rev-vdW-DF2 gives the reaction Ti(CH3CH(CH2)O)(CH3CH(CH3)O)3* → Ti(CH3CH(CH3)O)3* + CH3CH(CH2)O* on Si/Ti-terminated Ti5Si3(0001) (remark: the program warned about an electronic state; the barrier may be too low, as DFT didn't follow the whole path) a Ti-O separation at the saddle point for the dissociating bond of 2.70 Å, a magnitude of the imaginary vibrational wavenumber at the saddle point, slab kept rigid of 63 cm-1, a net Bader charge on the adsorbate in the activated complex of -1.21 e and a ZPE correction to the forward barrier of 0.01 eV.
rev-vdW-DF2 predicts that dissociation of adsorbed TiO(CH3CH(CH3)O) into adsorbed TiO and adsorbed CH3CH(CH3)O on N/Ti-terminated TiN(100) has a Ti-O separation at the saddle point for the dissociating bond of 3.62 Å, a magnitude of the imaginary vibrational wavenumber at the saddle point, slab kept rigid of 41 cm-1, a net Bader charge on the adsorbate in the activated complex of -0.63 e and a ZPE correction to the forward barrier of -0.03 eV.